Calculated properties

thermal ALD of CoSi2 on Si-terminated CoSi2(111) from CoH(PF3)4, then SiH2Cl2, doses: 10 Pa for 2 s then 100 Pa for 10 s, with 5 s purges by a mean-field microkinetic model on r2SCAN+rVV10//rev-vdW-DF2 (worse than guessing on published processes) (remark: this model missed its lab check; growth from the precursor alone may be false; some by-products' volatility is assumed; no growth of CoSi2; that may be false, as this functional puts deposition too far uphill; not yet steady) => net growth per cycle (GPC) of Co at 400 °C 0.0071 atoms/nm², net growth per cycle (GPC) of Si at 400 °C 0.029 atoms/nm²